First-principles data

We ran rigid-ion Morse (force field) on trigonal Ba2SrZr3O9 (space group P-3m1, No. 164) and found that its shear modulus (Hill average) is 102.6 GPa, its Young's modulus (Hill average) is 258.7 GPa, its elastic constant C11 is 310.6 GPa, its elastic constant C12 is 103.9 GPa, its elastic constant C13 is 127.6 GPa and its elastic constant C33 is 285.1 GPa.

We ran PET-OMat-S (machine-learned potential) on tetragonal ordered Ga0.5Al0.5As (space group P4/mmm, No. 123) and found that its shear modulus (Hill average) is 32.47 GPa, its Young's modulus (Hill average) is 85.24 GPa, its elastic constant C11 is 117.1 GPa, its elastic constant C12 is 76.24 GPa, its elastic constant C13 is 34.37 GPa and its elastic constant C33 is 157.4 GPa.

When cubic rubidium hexachloroplumbate (space group Fm-3m, No. 225) is calculated with DFT (PBEsol), the shear modulus (Hill average) is 6.50 GPa, the Young's modulus (Hill average) is 16.71 GPa, the elastic constant C11 is 19.11 GPa, the elastic constant C12 is 9.97 GPa and the elastic constant C44 is 8.23 GPa.

We ran PET-OMAD-S (machine-learned potential) on monoclinic In4Ga2Sb3As3 (space group Cm, No. 8) and found that its shear modulus (Hill average) is 22.78 GPa and its Young's modulus (Hill average) is 59.15 GPa.

We ran MACE-MPA-0 (machine-learned potential) on monoclinic ordered LuTa0.5Nb0.5O4 (space group C2, No. 5) and found that its shear modulus (Hill average) is 70.40 GPa, its Young's modulus (Hill average) is 184.0 GPa, its Poisson's ratio (Hill average) is 0.307, its longitudinal speed of sound in a polycrystal is 5.418 km/s, its transverse speed of sound in a polycrystal is 2.858 km/s and its elastic Debye temperature is 414.7 K.

When tetragonal rubidium silver bismuth chloride (space group P4/mmm, No. 123) is calculated with PET-MAD-S 1.6 (machine-learned potential), the shear modulus (Hill average) is 8.31 GPa, the Young's modulus (Hill average) is 22.39 GPa, the elastic constant C11 is 62.89 GPa, the elastic constant C12 is 15.27 GPa, the elastic constant C13 is 10.98 GPa and the elastic constant C33 is 32.36 GPa.

When trigonal ordered HgS0.5Se0.5 (space group P3m1, No. 156) is calculated with PET-OMAD-S (machine-learned potential), the shear modulus (Hill average) is 13.65 GPa, the Young's modulus (Hill average) is 37.75 GPa, the elastic constant C11 is 71.88 GPa, the elastic constant C12 is 47.50 GPa, the elastic constant C13 is 39.45 GPa and the elastic constant C33 is 85.41 GPa.

When HoN (space group Fm-3m) is calculated with PET-OMat-S (machine-learned potential), the shear modulus (Hill average) is 126.8 GPa, the Young's modulus (Hill average) is 301.2 GPa, the elastic constant C11 is 334.1 GPa, the elastic constant C12 is 74.24 GPa, the elastic constant C44 is 124.7 GPa and the Poisson's ratio (Hill average) is 0.188.

When rhombohedral Al2CS (space group R3m, No. 160) is calculated with PET-MAD-S 1.6 (machine-learned potential), the shear modulus (Hill average) is 67.81 GPa, the Young's modulus (Hill average) is 165.3 GPa, the elastic constant C11 is 228.2 GPa, the elastic constant C12 is 55.93 GPa, the elastic constant C13 is 32.76 GPa and the elastic constant C33 is 190.4 GPa.

We ran MACE-MPA-0 (machine-learned potential) on orthorhombic magnesium cobaltite (space group Pmmn, No. 59) and found that its shear modulus (Hill average) is 67.19 GPa, its Young's modulus (Hill average) is 176.1 GPa, its Poisson's ratio (Hill average) is 0.310, its longitudinal speed of sound in a polycrystal is 7.075 km/s, its transverse speed of sound in a polycrystal is 3.713 km/s and its elastic Debye temperature is 573.2 K.

We ran MACE-MPA-0 (machine-learned potential) on trigonal ordered CuIn0.5Al0.5O2 (space group P-3m1, No. 164) and found that its shear modulus (Hill average) is 42.74 GPa, its Young's modulus (Hill average) is 115.5 GPa, its elastic constant C11 is 172.8 GPa, its elastic constant C12 is 81.47 GPa, its elastic constant C13 is 87.90 GPa and its elastic constant C33 is 378.4 GPa.

We ran PET-OMat-S (machine-learned potential) on tetragonal ordered Sn0.0625Ge0.0625Si0.875 (space group P-42m, No. 111) and found that its shear modulus (Hill average) is 55.80 GPa, its Young's modulus (Hill average) is 136.0 GPa, its elastic constant C11 is 136.4 GPa, its elastic constant C12 is 52.72 GPa, its elastic constant C13 is 52.40 GPa and its elastic constant C33 is 136.9 GPa.